Computed values

[SevenNet-l3i5 (machine-learned potential)] rhombohedral CoNiSi4 [R-3m], biaxial ε∥ = -1%, (10-10) plane: energy relative to the unstrained cell = 1.542 meV/atom, mean in-plane stress, positive in tension = -1.903 GPa
[HSE06@PBE] monoclinic Cs3La3Si2Cl4 [Cc]: computed band gap = 1.29 eV
[MS2] monoclinic HfNbV2O8 [C2/m], ferromagnetic (110) planes stacked antiferromagnetically (remark: doubtful): density of states within about 0.4 eV of the Fermi level = 0.266 states/eV per atom, spin polarisation near the Fermi level = 6.38 %
[r²SCAN] monoclinic ScCu2InO4 [C2/m], biaxial ε∥ = +2%, (010) plane: mean electron mass = 0.51 m_e